According to HSE06, a neutral Ga vacancy (next to 1 In and 3 Te) in a sheet of In2GaTeSe2 (36-atom cell) has a theoretical width of the largest electronic gap close to E$_F$ of 1.393 eV, a net spin magnetisation per cell of 1 Bohr magnetons and a maximum spin magnetic moment on a single atom of 0.424 Bohr magnetons. At the PET-OMAD-S (machine-learned potential) level, the (001) surface of Ti2VC2 (C2/m) (11.0 Å film) shows a γ$_{surf}$ of 2.41 J m-2. According to GGA-PBEsol, the (0001) facet of V$_3$N$_2$ (vanadium nitride) (R-3c) (thickness t = 7.1 Å) has a work function φ of 5.24 eV. At the r²SCAN level, Ca3Ir2Zn3 (Cmcm) shows a ΔE$_f$ of -0.42 eV per atom. At the BEEF-vdW level, intermetallic EuGa (001) (C2/m) (thickness t = 5.2 Å) shows a net spin moment of 3.58 μB/atom. At the PET-MAD-S 1.6 (machine-learned potential) level, Sr2Ga2Ge (C2/m) shows a bulk modulus of 41 GPa. At the vdW-DF2 level, iron disilicide (FeSi$_2$) (Cmce) shows a theoretical width of the largest electronic gap close to E$_F$ of 0.675 eV and a theoretical HOMO-LUMO gap of 0.675 eV. As measured, FeSi2 (Cmce) has a band gap of 0.85 eV (β, direct). At the HSE06 level, P substituting for S (site 1 of 5) in Cs2Ba3Cu2Sb2S10 (P-1) (1 in 20) shows a ΔE$_{sub}$ of 1.90 eV. According to PBEsol+SOC, Bi substituting for Mg (6-fold site) in ordered inverse spinel dimagnesium titanate (1/8 substitution) has a net spin magnetisation per cell of 0.998 Bohr magnetons, a maximum spin magnetic moment on a single atom of 0.594 Bohr magnetons and a largest absolute orbital contribution to an atom's magnetic moment of 0.034 Bohr magnetons. At the r²SCAN level, intermetallic Sc$_2$CoAl$_3$ (P6$_3$/mmc) shows an a-axis length of 5.262 angstrom, a unit-cell edge length c of 8.234 angstrom, a calculated density of 3.865 g/cm³, a mean nearest-neighbour distance of 2.679 angstrom and a separation of the closest pair of atoms of 2.544 angstrom. According to r²SCAN, Sn substituting for Bi in intermetallic La$_3$CoBi (I4/mcm) (1/6 substitution) has a ΔE$_{sub}$ of 0.27 eV. At the rev-vdW-DF2 level, a neutral Ti-site vacancy (site 2 of 2) in ordered TiMoS$_{0.5}$Se$_{3.5}$ (P3m1) (supercell size: 36 atoms, reference: pure elements) (remark: doubtful: the cells may differ in a second way, such as a distortion that only some of them made, so their differences needn't come from the stated change) shows an E$_f$ of 4.32 eV.